First-principles data

Q: What does DFT-r2SCAN give for FePt2Ag [R-3m]?
A: The absorption of a small sphere in water (400 to 700 nm) is 18 μm²/μm³ and the absorption of a small sphere in water (700 to 1350 nm) is 4.1 μm²/μm³.

Task: estimate the DFT-r2SCAN result for Sc6Ga2Al [P-62m].
Answer: volume 21.3 Å³/atom

Q: What does DFT-r2SCAN give for ScMgCuAg [F-43m]?
A: The permittivity at 633 nm (ε1) is -4.5 and the permittivity at 633 nm (ε2) is 6.9.

Task: estimate the r²SCAN+rVV10 result for RbLiPb2I6 [R3].
Answer: band centre from the valence band top (filled shells, I 5p) -1.49 eV

Task: estimate the r²SCAN+rVV10 result for K₃Cu₃Nb₂S₈ [C2/c].
Answer: band centre from the valence band top (filled shells, S 3p) -2.74 eV

Q: What does DFT-r2SCAN give for CaAu3 [Pmmn]?
A: The interband ε2 (3 eV) is 5.7 and the interband ε2 (5 eV) is 5.3.

Task: estimate the r²SCAN+rVV10 result for K₂Ag₂ZrS₄ [C222].
Answer: electron density of states mass 0.44 m_e, effective density of conduction states at 300 K 7.4e+18 per cm³, distance to the next conduction band 0.69 eV, hole mass 0.94 m_e, hole density of states mass 2.6 m_e and effective density of valence states at 300 K 1.1e+20 per cm³

Task: estimate the DFT-r2SCAN result for La₁₁Ni₄In₉ [Cmmm].
Answer: nearest neighbours (La–Ni) 2.85 Å, nearest neighbours (Ni–In) 2.97 Å and nearest neighbours (La–In) 3.31 Å

Q: What does DFT-r2SCAN give for Sc₃InP [Pm-3m]?
A: The wavelength (dip in reflectance) is 450 nm and the reflectance (dip in reflectance) is 36 %.

Task: estimate the r²SCAN+rVV10 shifted to the HSE06 gap result for C₈H₆Cd₂I₄N₄ [P2₁/c].
Answer: refractive index at long wavelengths 2.07, electronic permittivity 4.27, refractive index at 589 nm 2.19, birefringence at long wavelengths 0.131, birefringence at 589 nm 0.165 and onset of direct absorption at 1 per μm 2.39 eV

Q: What does DFT-r2SCAN give for La₆RuRhPt₂ [R3]?
A: The volume is 30.4 Å³/atom.

Task: estimate the DFT-r2SCAN result for Mn₂Pd₄Pt₃ [C2/m].
Answer: elastic constant (C46) -3.4 GPa